PBEsol on HSE06 geometries run on zinc-blende GaP, chromium incorporated on the gallium sublattice (Cr_Ga), -2 charge state, S = 5/2, nearly tetrahedral (Td) symmetry finished: net spin on all the Cr atoms = 3.90 electrons, net spin on all the Ga atoms = 0.52 electrons, net spin on all the P atoms = 0.58 electrons